Calculations on Sr single atom on defective free-standing 1H-MoTe₂ monolayer with one missing Mo atom (where it lands) with r2SCAN+rVV10 (remark: this method missed its lab check) yield a distance from the sheet's mid-plane of 3.84 Å.